Computed values

With r²SCAN+rVV10, we obtain for In1 Rb1 Te2 [#140] an energy of formation of -0.90 eV per atom. Calculations on Be1 O3 Si1 [#21] with r²SCAN yield a density of 3.12 g/cm³, an energy above competing phases of 174 meV/atom and a cohesive energy of 6.24 eV/atom.